Computed values

We ran r2SCAN+D3(BJ) on AsS (C2/c) and found that its theoretical band-gap energy is 1.9 eV. When AsS (realgar, P21/c) is measured, the band gap is 2.5 eV. We ran HSE06 on As4BeGe2Sn (I-42m) and found that its theoretical band-gap energy is 0.0 eV.